gaseous GeO(OH), name: hydroxooxogermanium; ωB97X-D3(BJ); shortest centre–ligand Ge–O bond distance 1.681 Å; maximum Ge–O distance (central atom to ligand) 1.774 Å; oxygen–germanium–oxygen angle 116 deg